With r2SCAN+rVV10 with HSE06 band edges, we obtain for a tetragonal Zr2Si (211)/rhombohedral KNdTe2 (10-14) stack (remark: this method failed a lab check: a barrier's change between two metals on one substrate; 4f levels left out) an n-type SBH of 0.25 eV and a p-type SBH of 1.34 eV.
Calculations on monolayer SnSe2 on CoSi2(111) with r2SCAN+rVV10 with HSE06 band edges (remark: this method failed a lab check: a barrier's change between two contacts, against spectra) yield an n-type SBH of 0.007 eV and a p-type SBH of 1.428 eV.
Calculations on P4/nmm Ta2Se(001) on R-3m BaNiF6(11-20) with r2SCAN+rVV10 with HSE06 band edges (remark: this method failed a lab check: a barrier's change between two metals on one substrate) yield an n-type SBH of 0.48 eV and a p-type SBH of 3.50 eV.
Calculations on the Lu3Si5/3C-SiC (100) contact with r2SCAN with HSE06 band edges (remark: this method failed its lab check) yield an n-type SBH of 0.19 eV and a p-type SBH of 2.03 eV.
Calculations on a cubic YPt3 (110)/hexagonal SrIn2P2 (10-10) stack with r2SCAN+rVV10 with HSE06 band edges (remark: this method failed a lab check: a barrier's change between two metals on one substrate) yield an n-type SBH of 0.97 eV and a p-type SBH of 0.04 eV.
Calculations on a tetragonal Y2BiO2 (103)/orthorhombic CuSbS2 (001) stack with r2SCAN+rVV10 with HSE06 band edges (remark: this method failed a lab check: a barrier's change between two metals on one substrate) yield an n-type SBH of 0.41 eV and a p-type SBH of 1.23 eV.
Calculations on amorphous Y2O3 on monolayer WSe2 with r2SCAN with hybrid band edges (remark: a learned potential made the glass; this method failed its lab check) yield a conduction band discontinuity (Y2O3 relative to WSe2) of 2.55 eV and a valence band discontinuity (hole barrier) of 1.151 eV.
With r2SCAN+rVV10 with HSE06 band edges, we obtain for an orthorhombic Co2Si (001)/trigonal BaSb2O6 (11-20) stack (remark: this method failed a lab check: a barrier's change between two metals on one substrate) an n-type SBH of 0.93 eV and a p-type SBH of 3.93 eV.
With r2SCAN+rVV10 with HSE06 band edges, we obtain for Sb (0001) in contact with thortveitite-structured Y2Si2O7 (111) an n-type SBH of 3.40 eV.
Calculations on a tetragonal CoPt (101)/tetragonal Ca4As2O (001) stack with r2SCAN+rVV10 with HSE06 band edges (remark: this method failed a lab check: a barrier's change between two metals on one substrate) yield an n-type SBH of 0.56 eV and a p-type SBH of 1.29 eV.
Calculations on ZrSi on Si(001), with segregated Te with r2SCAN with HSE06 band edges (remark: this method failed its lab check) yield an n-type SBH of 0.37 eV and a p-type SBH of 0.75 eV.
Calculations on an orthorhombic MoP2 (010)/monoclinic GaTe (20-1) stack with r2SCAN+rVV10 with HSE06 band edges (remark: this method failed a lab check: a barrier's change between two metals on one substrate) yield an n-type SBH of 1.01 eV and a p-type SBH of 0.64 eV.
Calculations on the VIr3/β-Ga2O3 (100) contact with r2SCAN with HSE06 band edges (remark: this method failed its lab check) yield an n-type SBH of 1.05 eV and a p-type SBH of 3.14 eV.
With r2SCAN with HSE06 band edges, we obtain for the TaPd3/SiGe (100) contact (remark: this method failed its lab check) an n-type SBH of 0.64 eV and a p-type SBH of 0.39 eV.
With r2SCAN+rVV10 with HSE06 band edges, we obtain for Ga (010) in contact with rock salt-structured NaF (001) an n-type SBH of 4.43 eV.
Calculations on the Zn/β-Ga2O3 (001) contact with r2SCAN with HSE06 band edges (remark: this method failed its lab check) yield an n-type SBH of 0.65 eV and a p-type SBH of 3.53 eV.
With r2SCAN+rVV10 with HSE06 band edges, we obtain for a B2 YAg (110)/orthorhombic RbO (011) stack (remark: this method failed a lab check: a barrier's change between two metals on one substrate) an n-type SBH of 0.67 eV and a p-type SBH of 2.83 eV.
Calculations on a-Ca2Ga2O5/4H-SiC with r2SCAN with hybrid band edges (remark: a learned potential made the glass; this method failed a lab check: barrier for electrons) yield a conduction band discontinuity (Ca2Ga2O5 relative to 4H-SiC) of -0.782 eV.
With r2SCAN with HSE06 band edges, we obtain for the Ir2Si/α-Ga2O3 (0001) contact (remark: this method failed its lab check) an n-type SBH of 0.47 eV and a p-type SBH of 4.15 eV.
With r2SCAN+rVV10 with HSE06 band edges, we obtain for In (101) in contact with SiO2 (110) (rutile type) an n-type SBH of 2.93 eV.
Calculations on Ti2AlC on ZnTe(001) with r2SCAN with HSE06 band edges (remark: this method failed a lab check: a barrier's change between two contacts on one III–V crystal; this method failed a lab check: a barrier's change between two nitrides or other such compounds on Si or Ge) yield an n-type SBH of 0.88 eV and a p-type SBH of 1.08 eV.
With r2SCAN with HSE06 band edges, we obtain for the YSb/Ge (100) contact (remark: this method failed its lab check) an n-type SBH of 0.28 eV and a p-type SBH of 0.37 eV.
Calculations on a tetragonal Ti5Se4 (100)/ferroelectric orthorhombic ZrO2 (100) stack with r2SCAN+rVV10 with HSE06 band edges (remark: this method failed a lab check: a barrier's change between two metals on one substrate) yield an n-type SBH of 0.97 eV and a p-type SBH of 4.53 eV.
Calculations on the Eu/4H-SiC (000-1) contact with r2SCAN with HSE06 band edges (remark: this method failed its lab check) yield an n-type SBH of 2.40 eV and a p-type SBH of 0.73 eV.
Calculations on the NiSi/Si (110) contact, with Al segregation with r2SCAN with HSE06 band edges (remark: this method failed its lab check) yield an n-type SBH of 0.47 eV and a p-type SBH of 0.65 eV.
With r2SCAN+rVV10 with HSE06 band edges, we obtain for a CsCl-type TmTl (100)/orthorhombic In4Se3 (100) stack (remark: this method failed a lab check: a barrier's change between two metals on one substrate; 4f levels left out) an n-type SBH of 0.03 eV and a p-type SBH of 0.60 eV.
Calculations on a tetragonal TiAl (110)/cubic AgBr (100) stack with r2SCAN+rVV10 with HSE06 band edges (remark: this method failed a lab check: a barrier's change between two metals on one substrate) yield an n-type SBH of -0.04 eV and a p-type SBH of 1.98 eV.
Calculations on the ErSi/AlN (10-10) contact with r2SCAN with HSE06 band edges (remark: this method failed its lab check; 4f levels left out) yield an n-type SBH of 2.32 eV and a p-type SBH of 3.29 eV.
With r2SCAN with HSE06 band edges, we obtain for the TiSi/Si (100) contact, with Y segregation (remark: this method failed its lab check) an n-type SBH of 0.34 eV and a p-type SBH of 0.78 eV.
With r2SCAN with hybrid band edges, we obtain for a-Mg0.8P0.2O1.3/InAs (remark: a learned potential made the glass; this method failed its lab check) a conduction band discontinuity (Mg0.8P0.2O1.3 relative to InAs) of 3.631 eV and a valence band discontinuity (hole barrier) of 3.005 eV.
Calculations on a fcc Al (111)/monoclinic InTaO4 (110) stack with r2SCAN+rVV10 with HSE06 band edges (remark: this method failed a lab check: a barrier's change between two metals on one substrate) yield an n-type SBH of 0.75 eV and a p-type SBH of 4.61 eV.
Calculations on the Cr3Si/Si (110) contact, with Ga segregation with r2SCAN with HSE06 band edges (remark: this method failed its lab check) yield an n-type SBH of 0.44 eV and a p-type SBH of 0.68 eV.